Calculated properties

D1a WNi4, -1% uniaxial deformation along [100] by PBEsol → electronic DOS in a window of about ±0.2 eV centered on the Fermi energy 0.934 states/eV per atom, strain energy per atom 0.728 meV per atom, stress along the uniaxial loading direction (positive for tension) -1.967 GPa
rock salt cadmium(II) oxide, +0.8% isotropic strain within the (001) plane by HSE06 → computed VBM–CBM gap 0.83 eV [expt.: unstrained CdO (rock-salt, Fm-3m): band gap = 0.8 eV (298 K, indirect)]
1T-NbSe2 (space group P-3m1), +1.5% uniaxial strain along [1-100] by vdW-DF-cx (remark: without LO-TO splitting) → highest phonon wavenumber at q = 0 (without LO–TO splitting) 302 1/cm
SrInAlTeSe3 (space group Aem2) by r2SCAN+D3(BJ)-ATM+SOC (remark: doubtful: it includes the strain energy of another functional's geometry) → enthalpy of formation -1.23 eV per atom
Al3BP3Sb (space group P3m1) by r2SCAN (remark: without LO-TO splitting) → highest phonon wavenumber at q = 0 (without LO–TO splitting) 569 1/cm
LuScB2O6 (space group R-3), +1% uniaxial deformation along [0001] by HSE06 → volume 10.7 Å^3/atom
Ga7NP3As3 (space group R3m) by r2SCAN → volume 20.0 Å^3/atom
Mg2Ni4AsP3 (space group Amm2), strained +1.8% in shear between [100] and [001] by PBEsol+DMFT → highest long-lived on-site d-electron moment in the paramagnetic (PM) phase 0.046 μB, largest instantaneous d-shell magnetic moment 0.956 μB, quasiparticle mass enhancement 1/Z 1.185
SrCaSc4O8 (space group F-43m), +0.75% isotropic strain within the (110) plane by PET-OMat-S (machine-learned potential) (remark: without LO-TO splitting) → highest phonon wavenumber at q = 0 (without LO–TO splitting) 614 1/cm
V6WMo (space group P4/mmm) by PET-OMAD-S (machine-learned potential) → elastic constant C44 15.98 GPa, ν (Hill average) 0.431, longitudinal sound velocity v_l (polycrystalline) 5.038 km/s, isotropic aggregate V_S 1.751 km/s, Θ_D (elastic) 248.6 K
Mo2CrMn3 (space group R-3m) by MS-PBEl → computed VBM–CBM gap 0.00 eV
MgBe5S2Te4 (space group P3m1) by MACE-MPA-0 (machine-learned potential) → bulk modulus B_0 56 GPa
HgRh2NiC (space group P4/mmm) by LDA → enthalpy of formation -0.11 eV per atom
MoAgGa2 (space group P4/mmm) by vdW-DF3-opt1 → electronic DOS in a window of about ±0.2 eV centered on the Fermi energy 0.558 states/eV per atom
YSc2AlN4 (space group Cmmm) by rSCAN → harmonic average of the effective mass of holes over crystal directions 0.384 m_0
Co3Zn (space group P-6m2) by r2SCAN+rVV10 → electronic DOS in a window of about ±0.2 eV centered on the Fermi energy 0.818 states/eV per atom, average Fermi velocity 2.847 10⁵ m/s, spin polarization near E_F -65.06 %, largest on-site spin moment 1.909 μB